LDA gives the (110) surface of WMo2Cr (P4mm) (8.7 Å film) a workfunction of 4.93 eV.
WC gives the (110) surface plane of Sr₃NiAg (C2/m, no. 12) (film thickness 12.0 Å) a workfunction of 1.49 eV.
PBEsol gives the (100) surface of WSi2C3 (I-4m2) (4.7 Å film) a workfunction of 5.16 eV.
LDA predicts that the (100) surface plane of Au₅Cu₄Ga₂ (C2/m, no. 12) (film thickness 8.6 Å) has a workfunction of 4.67 eV.
r²SCAN predicts that the (112̄0) surface plane of SrMgPd₄Sn₂ (R3̄m, no. 166) (film thickness 4.5 Å) has a workfunction of 3.76 eV.
PBEsol gives the (112̄0) surface plane of Mn₂Fe₄Ni (R3̄m, no. 166) (film thickness 6.0 Å) (remark: doubtful) a workfunction of 4.28 eV.
optB88-vdW predicts that a two-dimensional structure of HfBiTe (R3̄m, no. 166) (3 monolayers) has a workfunction of 4.83 eV.
HSE06 predicts that the (100) surface plane of Ti₂Bi (I4/mmm, no. 139) (film thickness 6.1 Å) has a workfunction of 4.11 eV.
HSE06 predicts that the (0001) surface plane of MnNi₃ (R3̄m, no. 166) (film thickness 16.2 Å) (remark: doubtful) has a workfunction of 3.98 eV.
LDA predicts that the (001) surface plane of Ca₄Mg (P4̄2₁c, no. 114) (film thickness 11.5 Å) (remark: doubtful: the k-mesh, or the interpolation on it, may be too coarse) has a workfunction of 2.92 eV.
r²SCAN predicts that the (110) surface plane of MgHfNiZn (F4̄3m, no. 216) (film thickness 11.1 Å) has a workfunction of 4.08 eV.
HSE06 gives a film with its surfaces parallel to the (111) planes of potassium hexachlorotechnetate (~11 Å thick, outermost K replaced by Rb) a workfunction of 5.68 eV.
r²SCAN gives the (110) surface plane of MnRh₂Al (Fm3̄m, no. 225) (film thickness 8.4 Å) a workfunction of 4.64 eV.
PBEsol predicts that the (112̄0) surface plane of FeCo₃ (R3̄m, no. 166) (film thickness 7.4 Å) has a workfunction of 4.35 eV.
MS-PBEl predicts that the (101) surface plane of NbAu₄ (I4/m, no. 87) (film thickness 10.5 Å) has a workfunction of 5.07 eV.
SG4 gives a (100) film of YNiSiN (about 7 Å thick (on the ordered crystal's own axes)) a workfunction of 3.49 eV.
r²SCAN gives the (110) surface plane of ScZr₅Ru₄ (P4/mmm, no. 123) (film thickness 9.2 Å) a workfunction of 3.98 eV.
r2SCAN+SOC gives the (110) surface plane of TiRh₅Ga₄ (P4/mmm, no. 123) (film thickness 4.2 Å) a workfunction of 4.63 eV.
PBEsol gives the (101̄1) surface plane of V₇Co₆ (R3̄m, no. 166) (film thickness 4.0 Å) a workfunction of 4.35 eV.
MS-PBEl predicts that the (101̄1) surface plane of VMo₆ (R3̄m, no. 166) (film thickness 11.2 Å) has a workfunction of 3.80 eV.
r2SCAN+rVV10 predicts that a sheet of FeNb2S6 (C2/m) (2 layers) has a workfunction of 5.59 eV.
r²SCAN predicts that the (101̄0) surface plane of NbFe₃Ga₂ (P3̄m1, no. 164) (film thickness 7.1 Å) (remark: doubtful) has a workfunction of 3.95 eV.
BEEF-vdW gives the (110) surface of LaRhGe (I41md) (12.2 Å film) a workfunction of 3.63 eV.
r²SCAN predicts that the (100) surface plane of Ti₅MoCu₂ (I4/mmm, no. 139) (film thickness 4.4 Å) has a workfunction of 4.11 eV.